r2SCAN gives F migration by the interstitial mechanism in Ti2AlC (space group P63/mmc) (at the highest saddle for diffusion in three dimensions, F next to 6 Ti, host C displaced off the lattice sites) a minimum F-Ti distance of 2.18 Å and a d(F–V_C) with the vacancy at the nearest ideal C site of 0.06 Å.